r²SCAN with HSE06 band edges predicts that Co_i in 3C-CSi (remark: a lower state may be missing; less sure for a partly filled d or f shell; a charge may not be stable) has a charge-state transition level (2+/+) referenced to the VBM of 0.36 eV and a charge-state transition level (2+/+) under the CBM of 1.87 eV.